r2SCAN+rVV10 predicts that a surface Zr atom (bonded to 6 O, and to N of the adsorbate; 0.9 Å below the adsorbate-free surface's top heavy atom; one of 2 alike) beside intact adsorbed Hf(NMe2)4 on clean monoclinic ZrO2(-111) surface (coverage 0.75 × 10¹⁴ cm⁻²) has a shortest Zr–O bond of 2.07 Å, a largest bond length d(Zr–O) of 2.39 Å and a length of the Zr-N bond to the adsorbed species of 2.31 Å.